Calculated properties

Ca₅SnTe₆ [C2/m], (101̄) face, Ca₅SnTe₆ termination above Ca₅SnTe₆, from the bulk band edges by hybrid DFT (HSE06) => electron affinity (EA) 2.5 eV